| crystal | system | theory | remark | O 1s BE shift (initial state only) vs. mean O BE of the defect-free film [eV] | initial-state O 1s core-level binding energy shift relative to the same atom in the defect-free structure [eV] |
|---|---|---|---|---|---|
| amorphous InGaZnO4 of low density (5.24 g/cm³) | O atom (bonded to 2 In and 2 Zn; to 2 In and 1 Zn without the defect; 3.51 Å from the defect) at an O vacancy holding one H (charge +1; as H on metal; the missing O was bonded to 1 In, 1 Ga and 1 Zn; nearest metals Ga at 1.5 Å, Zn at 2.4 Å, In at 3.3 Å, Zn at 3.4 Å and Zn at 3.4 Å) | r²SCAN | not checked against measurements; a learned potential made the glass; without the cell's charged background, about 0.2 eV higher per unit of positive charge; with the core hole its sign may differ | -0.01 | 0.25 |